At the HSEsol+SOC level, a (10-10) film of Ca3IrAl3Si2 (about 12 Å thick (on the ordered crystal's own axes), with Mg for the outermost Ca) shows a work function φ of 4.12 eV.

According to r2SCAN, Pt on the Pd site (PtPd) (site 2 of 4) in Y2Pd9Te (P4/mmm, no. 123) (1 in 36) has a substitution energy of -0.27 eV.

According to HSE06, Al on the Co site (AlCo) (next to 8 Co, 2 Nb and 2 W) in TiNbWCo9 (Amm2, no. 38) (1 in 18) has a substitution energy of -1.02 eV.

At the HSE06 level, a neutral H interstitial in LaRhAl5 (P4/mmm) (28-atom cell, from the pure elements) (remark: doubtful: it includes the strain energy of another functional's geometry) shows a formation enthalpy of 0.15 eV.

At the r2SCAN+D4 level, the (100) surface plane of InAl2P2As (I-4m2, no. 119) (4.0 Å film) shows a computed band gap of 2.29 eV.

At the r2SCAN level, Zn12SiGe5O24 (P1) shows an average nearest-neighbor distance around Ge (CN = 4) of 1.755 Å.

According to HSE06, In on the Si site (InSi) (site 3 of 3) in Y2Ir3Si5 (C2/c, no. 15) (1 in 20) has a density of electronic states g(E) within roughly 0.4 eV on either side of the Fermi level of 0.264 states/eV per atom.

At the HSE06 level, the (001) surface plane of Zr6NO2 (Pnnm, no. 58) (4.9 Å film) shows a work function φ of 3.03 eV.

At the HSE12s level, La2Ir2ZnPd (C2/m, no. 12) shows a cell volume per atom of 19.3 Å^3/atom.

According to r2SCAN, a neutral vacancy on the P sublattice (VP) (site 2 of 3) in Al7P3As3Sb (Imm2, no. 44) (28-atom cell) has a mean outward NN displacement Δr around the defect of -0.201 Å and a maximum displacement of a host atom from its unrelaxed position of 0.292 Å.

At the PBEsol level, a (110) film of La2AgCu (about 8 Å thick) shows a density of electronic states g(E) within roughly 0.2 eV on either side of the Fermi level of 1.205 states/eV per atom.

According to LDA, Pd on the Ge site (PdGe) in Fe3Ge (Pm-3m, no. 221) (1 in 8) (remark: doubtful) has a total spin moment per cell of 53.63 μ_B.